First-principles data

initially bare bixbyite-type In₂O₃(111) after O → 2 Br exchange at 6.8 O sites per nm², 1.78 nm² surface cell / r²SCAN+rVV10 (remark: a rebuilt layer, which a real surface needn't reach; from a provisional projection) / ICOHP(Br-In), mean for added Br bonded to 2 In: -3.57 eV / average Br–In ICOBI of added Br atoms coordinated to 2 In: 0.54